Computed values

- C40 WSi2, positive charge carriers (holes): r2SCAN + spin-orbit coupling (remark: The undoped crystal's own electrons and holes change the coefficient by 10 μV/K or more up to 10¹⁹ per cm³ at 300 K, up to 10²⁰ at 600 K and up to 10²⁰ at 900 K, and the second set's often at heavier doping and lower temperature too. Those values, of which some even have their sign reversed, hang on the gap, and on giving electrons and holes the same relaxation time. HSE06 gives these bands a gap of 0.41 eV) maximum PF/τ at room temperature with a Seebeck coefficient of at least 100 μV/K in magnitude 8.7 ×10¹⁰ W/(m K² s), maximum PF/τ at 600 K with a Seebeck coefficient of at least 100 μV/K in magnitude 33 ×10¹⁰ W/(m K² s)